Simulation summary

At the HSE06 hybrid DFT level, L12 ZrRh3 (remark: not checked against measurements) shows a ρλ at constant λ of 8.02 ×10⁻¹⁶ Ω m².
According to r2SCAN + spin-orbit coupling, cubic ZrRu3C (Pm-3m, cubic) (structure optimized with r2SCAN) has a ρλ at constant λ of 16.5 ×10⁻¹⁶ Ω m².
At the GGA-PBEsol level, rhombohedral Ca3Ni7B2 (R-3m, rhombohedral) (structure optimized with r2SCAN) shows an a-axis ρ₀λ figure of merit in the constant-mean-free-path approximation of 48.0 ×10⁻¹⁶ Ω m², a (ρ₀λ)_c, constant mean free path of 23.0 ×10⁻¹⁶ Ω m² and a ρ×λ figure of merit (constant mean free path, from the isotropic average of the conductivity tensor) of 35.2 ×10⁻¹⁶ Ω m².
At the r2SCAN (VASP) level, Ir (remark: not checked against measurements) shows a ρλ at constant λ of 3.75 ×10⁻¹⁶ Ω m².
At the HSE06 hybrid DFT level, CrB-type CaSi (Cmcm) (remark: not checked against measurements) shows an a-axis ρ₀λ figure of merit in the constant-mean-free-path approximation of 32.1 ×10⁻¹⁶ Ω m², a ρ₀λ product along b (constant mean free path approximation) of 55.5 ×10⁻¹⁶ Ω m², a (ρ₀λ)_c, constant mean free path of 23.8 ×10⁻¹⁶ Ω m² and a direction-averaged ρ₀λ product (constant mean free path approximation) of 32.9 ×10⁻¹⁶ Ω m².
According to HSE06 hybrid DFT, CdI2-type TiTe2 (structure optimized with r2SCAN) (remark: without dispersion, so weakly bound layers or chains may lie too far apart; the lattice has imaginary phonons at 295 K in one or more functionals) has an a-axis ρ₀λ figure of merit in the constant-mean-free-path approximation of 35.7 ×10⁻¹⁶ Ω m², a (ρ₀λ)_c, constant mean free path of 281 ×10⁻¹⁶ Ω m² and a ρ×λ figure of merit (constant mean free path, from the isotropic average of the conductivity tensor) of 50.3 ×10⁻¹⁶ Ω m².
According to r2SCAN + spin-orbit coupling, hexagonal HfPtAl (P-62c, hexagonal) (structure optimized with r2SCAN) has an a-axis ρ₀λ figure of merit in the constant-mean-free-path approximation of 62.5 ×10⁻¹⁶ Ω m², a (ρ₀λ)_c, constant mean free path of 21.0 ×10⁻¹⁶ Ω m² and a ρ×λ figure of merit (constant mean free path, from the isotropic average of the conductivity tensor) of 37.7 ×10⁻¹⁶ Ω m².
According to HSE06 hybrid DFT, hexagonal YRhSn (P-62m, hexagonal) (structure optimized with r2SCAN) has an a-axis ρ₀λ figure of merit in the constant-mean-free-path approximation of 27.2 ×10⁻¹⁶ Ω m², a (ρ₀λ)_c, constant mean free path of 14.5 ×10⁻¹⁶ Ω m² and a ρ×λ figure of merit (constant mean free path, from the isotropic average of the conductivity tensor) of 21.0 ×10⁻¹⁶ Ω m².
At the r2SCAN meta-GGA level, tetragonal Mg2Rh (I4/mmm, tetragonal) (structure optimized with r2SCAN) shows an a-axis ρ₀λ figure of merit in the constant-mean-free-path approximation of 14.9 ×10⁻¹⁶ Ω m², a (ρ₀λ)_c, constant mean free path of 10.7 ×10⁻¹⁶ Ω m² and a ρ×λ figure of merit (constant mean free path, from the isotropic average of the conductivity tensor) of 13.2 ×10⁻¹⁶ Ω m².
According to GGA-PBEsol, C36 NbZn2 (P63/mmc, hexagonal) (structure optimized with r2SCAN) has an a-axis ρ₀λ figure of merit in the constant-mean-free-path approximation of 32.9 ×10⁻¹⁶ Ω m², a (ρ₀λ)_c, constant mean free path of 32.5 ×10⁻¹⁶ Ω m² and a ρ×λ figure of merit (constant mean free path, from the isotropic average of the conductivity tensor) of 32.8 ×10⁻¹⁶ Ω m².
According to r2SCAN + spin-orbit coupling, hexagonal V2CAs (P63/mmc, hexagonal) (structure optimized with r2SCAN) has an a-axis ρ₀λ figure of merit in the constant-mean-free-path approximation of 13.5 ×10⁻¹⁶ Ω m², a (ρ₀λ)_c, constant mean free path of 9.10 ×10⁻¹⁶ Ω m² and a ρ×λ figure of merit (constant mean free path, from the isotropic average of the conductivity tensor) of 11.6 ×10⁻¹⁶ Ω m².
At the r2SCAN meta-GGA level, cubic Y4PtGa12 (Im-3m, cubic) (structure optimized with r2SCAN) shows a ρλ at constant λ of 26.5 ×10⁻¹⁶ Ω m².
At the r2SCAN meta-GGA level, Pd5ZnP (P4/mmm) (r2SCAN structure) shows an a-axis ρ₀λ figure of merit in the constant-mean-free-path approximation of 17.5 ×10⁻¹⁶ Ω m², a (ρ₀λ)_c, constant mean free path of 12.2 ×10⁻¹⁶ Ω m² and a ρ×λ figure of merit (constant mean free path, from the isotropic average of the conductivity tensor) of 15.2 ×10⁻¹⁶ Ω m².
At the GGA-PBEsol level, Pt5Ga3 (Cmmm) (r2SCAN structure, axes c < a < b) (remark: the lattice has imaginary phonons at 295 K in one or more functionals) shows an a-axis ρ₀λ figure of merit in the constant-mean-free-path approximation of 10.1 ×10⁻¹⁶ Ω m², a ρ₀λ product along b (constant mean free path approximation) of 31.3 ×10⁻¹⁶ Ω m², a (ρ₀λ)_c, constant mean free path of 13.5 ×10⁻¹⁶ Ω m² and a ρ×λ figure of merit (constant mean free path, from the isotropic average of the conductivity tensor) of 14.6 ×10⁻¹⁶ Ω m².
At the r2SCAN + spin-orbit coupling level, tetragonal LaNi2Sn2 (I4/mmm, tetragonal) (structure optimized with r2SCAN) shows an a-axis ρ₀λ figure of merit in the constant-mean-free-path approximation of 13.5 ×10⁻¹⁶ Ω m², a (ρ₀λ)_c, constant mean free path of 10.7 ×10⁻¹⁶ Ω m² and a ρ×λ figure of merit (constant mean free path, from the isotropic average of the conductivity tensor) of 12.4 ×10⁻¹⁶ Ω m².
At the LAK level, hexagonal NbB2 (structure optimized with r2SCAN) shows an a-axis ρ₀λ figure of merit in the constant-mean-free-path approximation of 6.03 ×10⁻¹⁶ Ω m², a (ρ₀λ)_c, constant mean free path of 5.85 ×10⁻¹⁶ Ω m² and a ρ×λ figure of merit (constant mean free path, from the isotropic average of the conductivity tensor) of 5.97 ×10⁻¹⁶ Ω m².
According to RPBE, β-MoB (Cmcm, orthorhombic) (remark: not checked against measurements) has an a-axis ρ₀λ figure of merit in the constant-mean-free-path approximation of 8.97 ×10⁻¹⁶ Ω m², a ρ₀λ product along b (constant mean free path approximation) of 7.90 ×10⁻¹⁶ Ω m², a (ρ₀λ)_c, constant mean free path of 5.77 ×10⁻¹⁶ Ω m² and a direction-averaged ρ₀λ product (constant mean free path approximation) of 7.29 ×10⁻¹⁶ Ω m².
According to LAK, orthorhombic Mg5Ga2 (Ibam, orthorhombic) (r2SCAN cell and atomic positions, with b > a > c) has an a-axis ρ₀λ figure of merit in the constant-mean-free-path approximation of 15.5 ×10⁻¹⁶ Ω m², a ρ₀λ product along b (constant mean free path approximation) of 14.3 ×10⁻¹⁶ Ω m², a (ρ₀λ)_c, constant mean free path of 15.1 ×10⁻¹⁶ Ω m² and a ρ×λ figure of merit (constant mean free path, from the isotropic average of the conductivity tensor) of 15.0 ×10⁻¹⁶ Ω m².
According to HSE06 hybrid DFT, La2Pd2In (P4/mbm) (r2SCAN structure) has an a-axis ρ₀λ figure of merit in the constant-mean-free-path approximation of 19.8 ×10⁻¹⁶ Ω m², a (ρ₀λ)_c, constant mean free path of 18.8 ×10⁻¹⁶ Ω m² and a ρ×λ figure of merit (constant mean free path, from the isotropic average of the conductivity tensor) of 19.5 ×10⁻¹⁶ Ω m².
According to HSE06 hybrid DFT, orthorhombic CoSb2 (r2SCAN cell and atomic positions, with b > a > c) has an a-axis ρ₀λ figure of merit in the constant-mean-free-path approximation of 39.7 ×10⁻¹⁶ Ω m², a ρ₀λ product along b (constant mean free path approximation) of 56.9 ×10⁻¹⁶ Ω m², a (ρ₀λ)_c, constant mean free path of 12.8 ×10⁻¹⁶ Ω m² and a ρ×λ figure of merit (constant mean free path, from the isotropic average of the conductivity tensor) of 24.8 ×10⁻¹⁶ Ω m².
According to GGA-PBEsol, hexagonal Cu3Sn (P63/mmc, hexagonal) (remark: not checked against measurements) has an a-axis ρ₀λ figure of merit in the constant-mean-free-path approximation of 9.78 ×10⁻¹⁶ Ω m², a (ρ₀λ)_c, constant mean free path of 9.71 ×10⁻¹⁶ Ω m² and a direction-averaged ρ₀λ product (constant mean free path approximation) of 9.76 ×10⁻¹⁶ Ω m².
At the HSE06 hybrid DFT level, monoclinic Pd7Se2 (P21/c, monoclinic) (r2SCAN-optimized geometry with lattice parameters b < a < c) shows a ρ×λ figure of merit (constant mean free path, from the isotropic average of the conductivity tensor) of 25.5 ×10⁻¹⁶ Ω m².
At the HSE06 hybrid DFT level, tetragonal SrAg2Ge2 (I4/mmm, tetragonal) (remark: not checked against measurements) shows an a-axis ρ₀λ figure of merit in the constant-mean-free-path approximation of 18.8 ×10⁻¹⁶ Ω m², a (ρ₀λ)_c, constant mean free path of 12.6 ×10⁻¹⁶ Ω m² and a direction-averaged ρ₀λ product (constant mean free path approximation) of 16.1 ×10⁻¹⁶ Ω m².
According to LAK, ZrP (Fm-3m) (r2SCAN structure) has a ρλ at constant λ of 9.50 ×10⁻¹⁶ Ω m².